Simulation summary

At the GW (G0W0@PBE) level, 2H-aluminum phosphide (+1% uniaxial strain along [1-100]) shows a calculated bandgap energy of 2.65 eV. When unstrained AlP (F-43m) is measured, the band gap is 2.43 eV.
At the r2SCAN level, HfZn2 in Fd-3m, cubic (on the lattice of HfCo2) shows a near-Fermi-level density of states (DOS, window half-width ≈ 0.2 eV) of 1.000 states/eV per atom, a Voigt–Reuss–Hill shear modulus of 100.8 GPa, a Young's modulus E in the Hill approximation of 264.6 GPa, an elastic stiffness coefficient c11 of 374.7 GPa, an elastic stiffness coefficient c12 of 164.6 GPa and an elastic stiffness coefficient c44 of 98.07 GPa.